DFT results

Formula	Functional	Remark	Result
single Mo adatom on the Cu(111) surface alloy with 25 at.% Cr in the outermost layer	transition-state theory on RPBE with PBEsol's prefactor	not checked against measurements; the search for paths was incomplete; functionals disagree on its spin; the added element's arrangement is assumed; the prefactor is assumed, and may be tenfold off	site-exchange rate per path with a top-layer atom, 25 °C 1.1e-07 s⁻¹; site-exchange rate per path with a top-layer atom, 100 °C 0.00085 s⁻¹; site-exchange rate per path with a top-layer atom, 250 °C 22 s⁻¹; site-exchange rate per path with a top-layer atom, 400 °C 6300 s⁻¹
a single Ti adatom on Rh(110)	transition-state theory on PBEsol	the same calculation in r2SCAN+rVV10 missed its lab check on barriers; the adatom is metastable, as it's lower once it enters or rearranges the surface; the prefactor is assumed, and may be tenfold off	site-exchange rate per path with a top-layer atom, 25 °C 2.4e+06 s⁻¹; site-exchange rate per path with a top-layer atom, 100 °C 3.5e+07 s⁻¹; site-exchange rate per path with a top-layer atom, 250 °C 7.5e+08 s⁻¹; site-exchange rate per path with a top-layer atom, 400 °C 4.1e+09 s⁻¹
single Cu adatom on the Al(111) surface alloy with 25 at.% Ni in the outermost layer	transition-state theory on PBEsol	not checked against measurements; a lower route may have been missed; the adatom is metastable, as it's lower once it enters or rearranges the surface; the clean slab's structure differs between functionals; the added element's arrangement is assumed; the prefactor is assumed, and may be tenfold off	site-exchange rate per path with a top-layer atom, 25 °C 5.4e-09 s⁻¹; site-exchange rate per path with a top-layer atom, 100 °C 0.00012 s⁻¹; site-exchange rate per path with a top-layer atom, 250 °C 11 s⁻¹; site-exchange rate per path with a top-layer atom, 400 °C 6600 s⁻¹
individual Os atom on the (100) surface of Au	transition-state theory on r²SCAN+rVV10	this method missed its lab check on barriers; the adatom is metastable, as it's lower once it enters or rearranges the surface; the prefactor is assumed, and may be tenfold off; only a scale, as the barrier is under 3 kT	site-exchange rate per path with a top-layer atom, 250 °C 1.9e+11 s⁻¹; site-exchange rate per path with a top-layer atom, 400 °C 3.7e+11 s⁻¹